Computed values

According to hybrid DFT (HSE06), SrLaZnRuO₆ (P2₁) (temperature: 300) (remark: without scattering by spins) has a lattice thermal conductivity in its best direction at 300 K by the Boltzmann equation in HSE06 of 3.18 W/(m K), a mean lattice thermal conductivity with one isotope of each element at 300 K by the Boltzmann equation in HSE06 of 3.04 W/(m K), a lattice thermal conductivity along a at 300 K by the Boltzmann equation in HSE06 of 3.14 W/(m K), a lattice thermal conductivity along b at 300 K by the Boltzmann equation in HSE06 of 2.76 W/(m K) and a lattice thermal conductivity along c at 300 K by the Boltzmann equation in HSE06 of 3.17 W/(m K). According to hybrid DFT (HSE06), MnV2O5 (Cmcm) (temperature: 300) (remark: without scattering by spins) has a lattice thermal conductivity in its best direction at 300 K by the Boltzmann equation in HSE06 of 6.86 W/(m K), a mean lattice thermal conductivity with one isotope of each element at 300 K by the Boltzmann equation in HSE06 of 5.22 W/(m K), a lattice thermal conductivity along a at 300 K by the Boltzmann equation in HSE06 of 6.86 W/(m K), a lattice thermal conductivity along b at 300 K by the Boltzmann equation in HSE06 of 3.58 W/(m K) and a lattice thermal conductivity along c at 300 K by the Boltzmann equation in HSE06 of 5.20 W/(m K). According to hybrid DFT (HSE06), beta-Li₃AsO₄ (temperature: 300) has a lattice thermal conductivity in its best direction at 300 K by the Boltzmann equation in HSE06 of 16.85 W/(m K), a mean lattice thermal conductivity with one isotope of each element at 300 K by the Boltzmann equation in HSE06 of 13.96 W/(m K), a share of the heat-carrying phonons' scattering that is by four-phonon collisions at 300 K by the Boltzmann equation in HSE06 of 4.8 %, a free path beyond which half of the heat is carried at 300 K by the Boltzmann equation in HSE06 of 42.0 nm, a lattice thermal conductivity along a at 300 K by the Boltzmann equation in HSE06 of 13.68 W/(m K) and a lattice thermal conductivity along b at 300 K by the Boltzmann equation in HSE06 of 10.90 W/(m K). According to hybrid DFT (HSE06), Cd3BeSe4 (I-42m) has a lattice thermal conductivity in its best direction at 300 K by the Boltzmann equation in HSE06 of 5.83 W/(m K).